Calculated properties

r2SCAN+U run on orthorhombic bismuth nickel oxide finished: theoretical density = 9.09 g/cm³, decomposition energy ΔEd (compound minus competing phases) = 53 meV atom⁻¹, total density of states (TDOS) at EF = 0.41 per eV per atom
r2SCAN+rVV10 run on tetragonal zirconium chloronitride (space group P4/nmm, no. 129) finished: theoretical density = 4.64 g/cm³, decomposition energy ΔEd (compound minus competing phases) = 198 meV atom⁻¹, E_coh = 6.02 eV per atom